With hybrid DFT (HSE06), we obtain for a (010) thin film of TaW3 (around 9 Å thick, {110} surface in the parent cubic setting, substitutional Ti on the outermost Ta sites) a work function of 4.78 eV.
With AM05, we obtain for a (100) slab of tetragonal La2O2Pd (I4/mmm) (5.9 Å thick film) a work function of 1.64 eV.
Calculations on a (10-10) slab of hexagonal Cu3Ga6La2 (P-62m) (19.7 Å thick film) with r2SCAN+SOC (remark: doubtful: the cells may differ in a second way, such as a distortion that only some of them made, so their differences needn't come from the stated change) yield a work function of 3.56 eV.
Calculations on a (110) slab of orthorhombic Pd5Sn (Cmme) (6.8 Å thick film) with DFT (r2SCAN) yield a work function of 4.97 eV.